First-principles data

BLYP gives RbCl in R3m an energy relative to the rocksalt structure of 30.87 meV/atom. r²SCAN+D3(BJ) predicts that Pt3Se4Te2 in P3m1, #156 (P = 2 GPa) (remark: without LO-TO splitting) has a highest zone-center phonon frequency of 219 cm⁻¹. GGA-PBEsol predicts that Sc4HfRu in P4/mmm, #123 has a volume of 21.0 Å³ per atom. PET-MAD-S 1.6 (machine-learned potential) gives ordered Sc0.25Ga0.5Al0.25N in Cmmm, #65 (under biaxial strain of +3% in the (010) plane) a lowest optical phonon at the zone centre (negative if imaginary) of 102.5 cm⁻¹. GGA-PBEsol predicts that In5Al2As5Bi2 in R3m, #160 has a lowest optical phonon at the zone centre (negative if imaginary) of 17.19 cm⁻¹. HSE predicts that CuPbSeTe in Amm2, #38 (remark: doubtful: it includes the strain energy of another functional's geometry) has a formation energy of -0.18 eV per atom. GGA-PBEsol gives perovskite KTaO3 a highest zone-centre vibration of the computed cell of 917.0 cm⁻¹. PBEsol0 gives Cu2O3 in Fdd2 a calculated smallest direct gap of 2.416 eV.